DFT results

Calculations on ZnCdO2 (P-4m2) with PBEsol (remark: doubtful) yield an elastic stiffness constant C44 of 37.61 GPa, a Poisson's ratio ν_H in the Hill approximation of 0.406, a longitudinal wave speed c_L in a polycrystal of 4.991 km/s, a transverse wave speed c_T in a polycrystalline solid of 1.986 km/s and a Debye temperature from elastic constants of 278.6 K.
Calculations on InGaSSe (R3m) with SevenNet-0+D3(BJ) (machine-learned potential) yield an elastic stiffness constant C44 of 5.47 GPa and a Poisson's ratio ν_H in the Hill approximation of 0.319.
Calculations on FeMnIn2O6 (P-6m2) with MACE-MPA-0 (machine-learned potential) (remark: not the ground state) yield an elastic stiffness constant C44 of 76.11 GPa.
Calculations on ZrHfPb2O6 (P4/mmm) with PBEsol yield an elastic stiffness constant C44 of 68.52 GPa and a maximum zone-centre vibrational frequency of the computational cell of 816.7 cm^-1.
Calculations on Zr2SnSiO8 (I-4m2) with SevenNet-0 (machine-learned potential) yield an elastic stiffness constant C44 of 37.70 GPa, a Poisson's ratio ν_H in the Hill approximation of 0.352, a longitudinal wave speed c_L in a polycrystal of 7.221 km/s, a transverse wave speed c_T in a polycrystalline solid of 3.446 km/s and a Debye temperature from elastic constants of 496.9 K.
Calculations on MoSiC2 (P-4m2) with PET-OMAD-S (machine-learned potential) yield an elastic stiffness constant C44 of 60.33 GPa and a Poisson's ratio ν_H in the Hill approximation of 0.391.
With PET-OMat-S+D3(BJ) (machine-learned potential), we obtain for GaIn2B3N3P3 (P31m) an elastic stiffness constant C44 of 57.54 GPa and a maximum zone-centre vibrational frequency of the computational cell of 921.5 cm^-1.
With MACE-MPA-0 (machine-learned potential), we obtain for Bi2NiPd (P-3m1) an elastic stiffness constant C44 of 42.16 GPa.